DFT results

Q: What does ωB97M-V//ωB97X-D3(BJ) give for the gas-phase dissociative ionization e⁻ + SiMe2(SiH3) → SiMe2⁺ + SiH3 + 2 e⁻ (remark: not checked against measurements)?
A: The E_th (thermochemical, 0 K) is 9.90 eV.

Task: estimate the PBE0-D3(BJ)//ωB97X-D3(BJ) result for the gas-phase dissociative electron attachment e⁻ + GeMe2(SiH3) → GeMe(SiH3) + CH3⁻ (remark: not checked against measurements).
Answer: E_th (thermochemical, 0 K) 2.38 eV

Q: What does r2SCAN-D4//ωB97X-D3(BJ) give for the gas-phase dissociative electron attachment e⁻ + SnH(NMe2) → Sn(NMe2) + H⁻ (remark: not checked against measurements)?
A: The E_th (thermochemical, 0 K) is 1.97 eV.

Task: estimate the CCSD(T)//ωB97X-D3(BJ) result for the gas-phase ion-pair formation e⁻ + ZnMe(NCO) → ZnMe⁺ + NCO⁻ + e⁻ (remark: not checked against measurements).
Answer: E_th (thermochemical, 0 K) 8.43 eV

Task: estimate the PBE0-D3(BJ)//ωB97X-D3(BJ) result for the gas-phase dissociative ionization e⁻ + Ti(NMe2) → Ti + NMe2⁺ + 2 e⁻ (remark: not checked against measurements; a ground state's spin is unsure; the ion is taken intact, though it has a lower isomer).
Answer: E_th (thermochemical, 0 K) 11.79 eV

Q: What does r2SCAN-D4//ωB97X-D3(BJ) give for the gas-phase ion-pair formation e⁻ + IrCp(CO)(PF3) → Ir(CO)(PF3)⁺ + Cp⁻ + e⁻ (remark: not checked against measurements)?
A: The E_th (thermochemical, 0 K) is 10.63 eV.

Q: What does PBE0-D3(BJ)//ωB97X-D3(BJ) give for the gas-phase dissociative ionization e⁻ + Ni(C2Me2)(CO)3 → Ni(CO)3⁺ + MeC≡CMe + 2 e⁻ (C2Me2: 2-butyne) (remark: not checked against measurements; the double hybrid and the other functionals disagree)?
A: The E_th (thermochemical, 0 K) is 8.43 eV.

Task: estimate the PBE0-D3(BJ)//ωB97X-D3(BJ) result for the dissociative attachment process e + AlH₂I → H + AlHI⁻ in the gas phase (remark: not checked against measurements).
Answer: E_th (thermochemical, 0 K) 1.50 eV

Task: estimate the B2GP-PLYP-D3(BJ)//ωB97X-D3(BJ) result for the gas-phase dissociative ionization e⁻ + In(MeCp) → In + MeCp⁺ + 2 e⁻ (remark: not checked against measurements; a ground state's spin is unsure).
Answer: E_th (thermochemical, 0 K) 11.11 eV

Task: estimate the r2SCAN-D4//ωB97X-D3(BJ) result for the gas-phase dissociative ionization e⁻ + GeF(dmamp) → GeF + dmamp⁺ (rearranged) + 2 e⁻ (dmamp: 1-dimethylamino-2-methyl-2-propoxo) (remark: not checked against measurements).
Answer: E_th (thermochemical, 0 K) 9.47 eV

Task: estimate the PBE0-D3(BJ)//ωB97X-D3(BJ) result for the gas-phase dissociative ionization e⁻ + BCl2(NEt2) → BCl2⁺ + NEt2 + 2 e⁻ (remark: not checked against measurements).
Answer: E_th (thermochemical, 0 K) 12.61 eV

Task: estimate the r2SCAN-D4//ωB97X-D3(BJ) result for the gas-phase dissociative electron attachment e⁻ + ZnCl(OPh) → Zn(OPh) + Cl⁻ (remark: not checked against measurements).
Answer: E_th (thermochemical, 0 K) 0.82 eV